Simulation summary

Q: What does PBEsol ΔSCF on r2SCAN+rVV10 geometries give for a surface F atom (bonded to 2 Hf; 0.3 Å below the adsorbate-free surface's top heavy atom; one of 2 alike) beside intact adsorbed SiMe3(OMe) on fluorinated (1̄11) facet of m-HfO₂ (θ_F = 18.3 nm⁻²) (surface coverage 0.76 nm⁻²) (remark: its lab check passed, but had no case like this; the surface is metastable, as it has a lower form; a bond of the surface opens)?
A: The F 1s binding energy (referenced to the vacuum level of the adsorbate-free surface, calibrated to one measured line) is 692.26 eV.

Q: What does PBEsol ΔSCF on r2SCAN+rVV10 geometries give for an F atom (bonded to 2 Zn of the surface) of reacted XeF2 (split into FXe (on O) and F (on Zn)) on fluorinated ZnO(101̄0) surface of wurtzite, 11.9 F per nm² (surface coverage 0.75 nm⁻²) (remark: its lab check passed, but had no case like this; the surface is metastable, as it has a lower form; other products may be lower)?
A: The F 1s binding energy (referenced to the vacuum level of the adsorbate-free surface, calibrated to one measured line) is 690.54 eV.